First-principles data

| crystal | space group | system | functional | remark | highest zone-center phonon frequency [cm⁻¹] |
|---|---|---|---|---|---|
| CaLaAuGa | F-43m | - | r2SCAN | without LO-TO splitting | 170 |
| MgCN2 | P6_3/mmc | - | PBEsol | without LO-TO splitting | 2279 |
| V2BC | Amm2 | - | PBEsol | without LO-TO splitting | 679 |
| Al5P2As2Sb | R3m | - | PBEsol | without LO-TO splitting | 444 |
| V5Mo | P-3m1 | +2.4% biaxial strain in the (0001) plane | r2SCAN | without LO-TO splitting | 288 |
| Ta2WCu | Fm-3m | - | PBEsol | without LO-TO splitting | 186 |
| AgO | P4_2/mmc | - | r2SCAN | without LO-TO splitting | 470 |
| KNaZn2Sb2 | P-3m1 | - | PBEsol | without LO-TO splitting | 214 |
| MgZn4S4Se | R3m | - | r2SCAN | without LO-TO splitting | 394 |
| Sr2MnO2F2 | I4/mmm | in the Sr2CuO2F2 lattice | MACE-MPA-0 (machine-learned potential) | without LO-TO splitting | 534 |
| ZrNi2P2 | I4/mmm | - | HSE12s | without LO-TO splitting | 493 |
| KLaGeF6 | P3 | - | r2SCAN | without LO-TO splitting | 454 |